Simulation summary

[SevenNet-0 (machine-learned potential)] SnSr5Se6 (C2/m): formation energy from the elements = -1.8 eV/atom
[PET-OMAD-S (machine-learned potential)] TaIrSi (Pnma): formation energy from the elements = -0.8 eV/atom
[rVV10] SnLiS2 (R-3m) (remark: doubtful: it includes the strain energy of another functional's geometry): formation energy from the elements = -0.9 eV/atom
[PBEsol] GaInSb2 (Pmn21): formation energy from the elements = -0.1 eV/atom